First-principles data

amorphous InGaZnO4 quenched at 3 K/ps, O atom (bonded to 1 In, 1 Ga and 1 Zn; to 1 In, 1 Ga and 2 Zn without the defect; 2.25 Å from the defect) at an O vacancy (charge +2; the missing O was bonded to 1 In, 1 Ga and 2 Zn; nearest metals Zn at 2.2 Å, In at 2.5 Å, Ga at 2.7 Å, Zn at 3.0 Å and In at 3.5 Å)
functional: LAK on r2SCAN geometries
remark: such values missed their lab check; a learned potential made the glass; includes a lasting rearrangement of the glass
oxygen-17 quadrupolar coupling C_Q: -1.90 MHz